crystal; method; remark; result; experiment
Cr(110) on GaN(10−10) (wurtzite structure); r²SCAN+rVV10 with HSE06 band edges; -; barrier height ΦBn 1.20 eV; Cr on GaN: Schottky barrier for electrons 0.53 eV (chemically cleaned, air-exposed surface, I-V)
Sc3InN(110) [Pm-3m]/La2Hf2O7(110) [Fd-3m]; r²SCAN+rVV10 with HSE06 band edges; this method failed a lab check: a barrier's change between two metals on one substrate; "barrier height ΦBn 1.17 eV; barrier height ΦBp 4.74 eV"; -
HfB12(110) [Fm-3m]/BaZrO3(110) [Pm-3m]; r²SCAN+rVV10 with HSE06 band edges; this method failed a lab check: a barrier's change between two metals on one substrate; "barrier height ΦBn 1.40 eV; barrier height ΦBp 3.28 eV"; -
NbNi3/In2AsP(110) Schottky contact; r²SCAN with HSE06 band edges; this method failed its lab check; "barrier height ΦBn -0.11 eV; barrier height ΦBp 0.86 eV"; -
CoSi2(111) [Fm-3m]/ZrO2(101) [P4_2/nmc]; r²SCAN+rVV10 with HSE06 band edges; this method failed a lab check: a barrier's change between two metals on one substrate; "barrier height ΦBn 1.40 eV; barrier height ΦBp 4.29 eV"; -
monolayer HfS2 on Cu(111); r²SCAN+rVV10 with HSE06 band edges; this method failed a lab check: a barrier's change between two contacts, against spectra; "barrier height ΦBn 0.245 eV; barrier height ΦBp 1.808 eV"; -
VPt2/GaN(0001) Schottky contact; r²SCAN with HSE06 band edges; this method failed its lab check; "barrier height ΦBn 1.36 eV; barrier height ΦBp 1.79 eV"; -
NbGa3/AlGaN2(000-1) Schottky contact; r²SCAN with HSE06 band edges; this method failed its lab check; "barrier height ΦBn 1.12 eV; barrier height ΦBp 3.06 eV"; -
monolayer h-BN on CoSi2(111); r²SCAN+rVV10 with HSE06 band edges; -; "barrier height ΦBn 3.762 eV; barrier height ΦBp 1.859 eV"; -
Be/AlP(110) Schottky contact; r²SCAN with HSE06 band edges; "this method failed a lab check: a barrier's change between two contacts on one III–V crystal; this method failed a lab check: a barrier's change between two nitrides or other such compounds on Si or Ge"; "barrier height ΦBn 0.55 eV; barrier height ΦBp 1.70 eV"; -
TaIr3(100) [Pm-3m]/SrTiO3(100) [Pm-3m]; r²SCAN+rVV10 with HSE06 band edges; this method failed a lab check: a barrier's change between two metals on one substrate; "barrier height ΦBn 0.34 eV; barrier height ΦBp 3.00 eV"; -
RuAl(110) [Pm-3m]/GeTe(11-20) [R3m]; r²SCAN+rVV10 with HSE06 band edges; this method failed a lab check: a barrier's change between two metals on one substrate; barrier height ΦBn 0.53 eV; -
Ga(111) [Cmce]/InSe(0001) [R3m]; r²SCAN+rVV10 with HSE06 band edges; this method failed a lab check: a barrier's change between two metals on one substrate; "barrier height ΦBn -0.22 eV; barrier height ΦBp 1.34 eV"; -
LaMg3(100) [Fm-3m]/SrWO4(001) [I4_1/a]; r²SCAN+rVV10 with HSE06 band edges; this method failed a lab check: a barrier's change between two metals on one substrate; "barrier height ΦBn 1.20 eV; barrier height ΦBp 4.75 eV"; -
YB2/ZnSe(110) Schottky contact; r²SCAN with HSE06 band edges; this method failed its lab check; "barrier height ΦBn 0.61 eV; barrier height ΦBp 1.68 eV"; -
Mg(0001) bonded to diamond-structured C(111); r²SCAN+rVV10 with HSE06 band edges; -; barrier height ΦBn 3.72 eV; -
C49-TiSi2 on c-BN(001); r²SCAN with HSE06 band edges; this method failed its lab check; "barrier height ΦBn 3.48 eV; barrier height ΦBp 2.31 eV"; -
La/diamond(111) Schottky contact; r²SCAN with HSE06 band edges; this method failed its lab check; "barrier height ΦBn 3.90 eV; barrier height ΦBp 1.40 eV"; -
Fe2B/AlN(0001) Schottky contact; r²SCAN with HSE06 band edges; this method failed its lab check; "barrier height ΦBn 2.67 eV; barrier height ΦBp 2.94 eV"; -
Be(0001) bonded to LiCl(001); r²SCAN+rVV10 with HSE06 band edges; -; barrier height ΦBn 5.17 eV; -
Ni2Si on O-terminated diamond(110); r²SCAN with HSE06 band edges; this method failed its lab check; "barrier height ΦBn 3.79 eV; barrier height ΦBp 1.50 eV"; -
NbN(10-11) [P-6m2]/MgNb2O6(100) [Pbcn]; r²SCAN+rVV10 with HSE06 band edges; this method failed a lab check: a barrier's change between two metals on one substrate; "barrier height ΦBn 1.05 eV; barrier height ΦBp 4.13 eV"; -
Mo(110) [Im-3m]/Sm2O2Te(103) [I4/mmm]; r²SCAN+rVV10 with HSE06 band edges; "this method failed a lab check: a barrier's change between two metals on one substrate; 4f levels left out"; "barrier height ΦBn 0.61 eV; barrier height ΦBp 1.42 eV"; -
ZrW2(110) [Fd-3m]/BaB2Se6(001) [Cmce]; r²SCAN+rVV10 with HSE06 band edges; this method failed a lab check: a barrier's change between two metals on one substrate; "barrier height ΦBn 0.30 eV; barrier height ΦBp 2.29 eV"; -